First-principles data

compound & space group & case & theory & result & experiment \\
\hline
TiRh3 & Pm-3m & - & r2SCAN & density ρ 10.62 g/cm^3; E$_{compound}$ − E$_{competing}$ phases -58 meV atom⁻¹; cohesion energy 5.92 eV atom⁻¹; DOS at the Fermi level 0.83 per eV per atom & density = 10.51 g/cm³ \\
ZnTiWO$_6$ & R3 & - & r2SCAN & net magnetization 0.0 μB per atom & - \\
SnSbTe & P$\bar{3}$m1 & - & r2SCAN & highest Γ-point phonon frequency without LO–TO splitting 167 cm⁻¹ & - \\
Mg$_2$ZnTeO$_6$ & P1 & - & a calculation of effective masses (r2SCAN on PBE0's structure, without spin-orbit coupling) & magnitude of the exchange splitting of the valence band edge 0.00 eV & - \\
Pt2GaAl3 & Immm & - & r2SCAN+rVV10 & net magnetization 0.0 μB per atom & - \\
SbI3Cl8 & P-1 & - & r2SCAN+rVV10 & density ρ 3.50 g/cm^3; E$_{compound}$ − E$_{competing}$ phases -14 meV atom⁻¹; cohesion energy 2.07 eV atom⁻¹ & - \\
CsRbP$_2$Se$_6$ & Imm2 & element: Rb & PET-OMAD, harmonic (on a structure that the potential relaxed and DFT didn't) & minimum optical mode frequency at Γ from a machine-learning force field (MLFF, imaginary modes negative) 31 cm⁻¹; highest Γ-point phonon frequency without LO-TO splitting (machine-learning potential) 494 cm⁻¹; lowest phonon frequency at cell-doubling wavevectors from a machine-learning potential (negative if imaginary) -20 cm⁻¹; wavenumber of the largest imaginary mode from a machine-learned force field (written as negative, 0 if absent) -20 cm⁻¹; upper limit of the phonon spectrum predicted by an ML potential 502 cm⁻¹ & - \\
LiCuBrCl & R3m & - & HSE06 & theoretical energy band gap 3.2 eV & - \\
wurtzite InN & P63mc & - & r2SCAN & E$_f$ -0.1 eV atom⁻¹ & formation enthalpy = -4.8 kcal/mol (298 K) \\
SiSbH & Cmc2$_1$ & - & r2SCAN+rVV10, averaged at 300 K & avg. m$_h$* 0.48 mₑ & - \\
calcium thiocyanate (Ca(SCN)$_2$) & C2/c & gap: own, wavelength: 589, thickness: 500 & r2SCAN with independent particles and r2SCAN's gap & IPA optical dielectric constant 4.28 & - \\
Pb2MgReO6 & Fm-3m & - & r2SCAN, for the best-conducting or the mean polarisation & lowest plasmon energy ħω_p (highest-conductivity or averaged polarization) 0.92 eV & - \\